Computed values

clean monoclinic HfO<sub>2</sub>(-111) surface, surface O atom (bonded to W of the adsorbate; 2.7 Å above the adsorbate-free surface's top heavy atom) beside the adsorbed product of the step WF5* → WF4* + F* (earlier: WF6 dissociates at its bond to F), coverage 0.76 per nm² by PBEsol ΔSCF on r2SCAN+rVV10 geometries (remark: its lab check passed, but had no case like this; the product may have lower forms; less sure, as electrons probably drifted into a level that the hole pulls down) => O 1s core-level binding energy (CLBE, from the surface's pre-adsorption vacuum level, aligned to one measured peak) 536.79 eV, oxygen 1s core-electron binding energy shift (ΔCEBE) from the same level in the substrate 1.14 eV
low-cristobalite SiO<sub>2</sub> (101) facet terminated by single silanols at 4.9/nm², surface O atom (bonded to H and Si, and to Fe of the adsorbate; 0.1 Å above the adsorbate-free surface's top heavy atom) beside the adsorbed product of the step O-Fe(C5H5)* + H2S → O-Fe(SH)* + CpH (earlier: FeCp2 binds at O-H and loses Cp as CpH), coverage 0.61 per nm² by PBEsol ΔSCF on r2SCAN+rVV10 geometries (remark: its lab check passed, but had no case like this; the product may have lower forms) => O 1s core-level binding energy (CLBE, from the surface's pre-adsorption vacuum level, aligned to one measured peak) 540.00 eV, oxygen 1s core-electron binding energy shift (ΔCEBE) from the same level in the substrate 2.05 eV